Calculated properties

MoF6* → MoF5* + F* on Mo(110) precovered with 10.7 H/nm², 1.12 nm² cell by RPBE//rev-vdW-DF2 (remark: the barrier may be too low, as DFT didn't follow the whole path; no saddle was found on the path; the top lies below the separated reactants or products) -> apparent barrier along the proposed path, referenced to the gas-phase reactant -0.68 eV
elementary step O2* → 2O* on Ru(0001) in the presence of 5.9 C2H5* per nm², 1.02 nm² cell by RPBE//rev-vdW-DF2 (remark: any barrier to entering the layer is left out; no saddle was found on the path) -> apparent barrier along the proposed path, referenced to the gas-phase reactant -0.87 eV
SiH3F* → SiH2F* + H* on Rh(111) by RPBE//rev-vdW-DF2 (remark: it probably has a faster way to split; no saddle was found on the path; a reactant or product has no intact minimum; further bonds break past the saddle) -> apparent barrier along the proposed path, referenced to the gas-phase reactant 0.06 eV
Zn(C2H5)Cl* → Zn(C2H5)* + Cl* on W(110) by rev-vdW-DF2 (remark: this method missed its lab check; no saddle, as the path falls straight to the products; a reactant or product has no intact minimum) -> apparent barrier along the proposed path, referenced to the gas-phase reactant -1.56 eV
reaction Al(dmap)I2* → Al(dmap)I* + I* on Al/Ni-terminated NiAl(110), dmap: 1-dimethylamino-2-propoxide by r2SCAN+rVV10//rev-vdW-DF2 (remark: the same calculation in rev-vdW-DF2 missed its lab check; the barrier may be far too high, as the path may not begin at the reactant's lowest pose; the path may not begin at the reactant's pose; no saddle was found on the path) -> apparent barrier along the proposed path, referenced to the gas-phase reactant -1.11 eV
N2H4(ads) → 2 NH2(ads) on Ir(111) with 13.6 preadsorbed F atoms per nm², cell cross-section 1.03 nm^2 by r2SCAN+rVV10//rev-vdW-DF2 (remark: the same calculation in rev-vdW-DF2 missed its lab check on clean surfaces' barriers; any barrier to entering the layer is left out; no saddle, and the path may rise further) -> apparent barrier along the proposed path, referenced to the gas-phase reactant -4.06 eV
dissociation of adsorbed Br2 into 2 Br adatoms on the Al-terminated Al3Ti(110) surface by rev-vdW-DF2 (remark: this method missed its lab check; no saddle, as the path falls straight to the products; a reactant or product has no intact minimum) -> apparent barrier along the proposed path, referenced to the gas-phase reactant -1.79 eV